compound  case  theory  remark  electronic energy of the product complex relative to the separated reactants [kJ/mol]
Al–As bond cleavage in AlCl2(H2O)-AsH2 (a cluster model of AlAs) by H3PO4 in aqueous solution  pathway with the entering group first bound to the metal, at 1 M etchant with 3 more explicit waters  ωB97M-V/SMD//B3LYP-D4  this method missed its lab check; includes the metal's uptake of water; the metal may hold too few waters  -180.3
Si–N bond cleavage by F⁻ in the silicon nitride cluster model Si(NH2)2(OH)-NHSiH3 in aqueous solution  6 additional explicit water molecules, 1 M etchant, associative mechanism  ωB97M-V/SMD//B3LYP-D4  this method missed its lab check  -74.0
the aqueous cleavage of the Si-O bond of Si-OH at a corner of the cage Si4O6, whose other corners bear H (a cluster model of SiO2) by OH⁻  3 further explicit waters, etchant at 1 mol/L, associative path  ωB97M-V/SMD//B3LYP-D4  this method missed its lab check  -108.9